1. ordered Hf0.5Zr0.5S2 (space group P2/m, no. 10), -2.4% biaxial strain in the (001) plane, other dimensions held: r2SCAN+D3(BJ) theoretical smallest direct gap 1.190 eV
2. CuAg2SbSe4 (space group I-42m, no. 121): DFT-PBEsol volume 25 Å³ per atom